According to N12, rhombohedral Zr<sub>2</sub>IrRh<sub>3</sub> [R-3m] (remark: doubtful: it includes the strain energy of another functional's geometry) has an energy of formation of -0.63 eV/atom. According to vdW-DF-C09, GeTiS2Te2 [P-3m1] has an energy of formation of -0.62 eV/atom.